Formula & Symmetry & Method & Shear modulus [GPa] & Young's modulus of elasticity [GPa] \\
\hline
La12Ir5OsO36 & P-1 & r2SCAN meta-GGA & 38 & 100 \\
cubic Pt$_{63}$Bi & Fm$\bar{3}$m, #225 & r2SCAN meta-GGA & 54 & 152 \\
KCo2Al9 & P6/mmm & DFT (PBEsol) & 59 & 142 \\
cubic Ti$_{2}$FeRh & Fm$\bar{3}$m, #225 & r2SCAN meta-GGA & 70 & 185 \\
Cs$_2$Ta$_2$Te$_3$S$_3$ & C2, no. 5 & r2SCAN+rVV10 & 11 & 27 \\
tetragonal Zr$_{5}$Ag$_{2}$H$_{8}$ & I4/mmm, #139 & DFT (PBEsol) & 25 & 72 \\
trigonal TaWSe$_{4}$ & P$\bar{3}$m1, #164 & r2SCAN+D4 & 30 & 74 \\
orthorhombic ordered Hf$_{0.5}$Zr$_{0.5}$Ni & Pmma, #51 & r2SCAN meta-GGA & 40 & 110 \\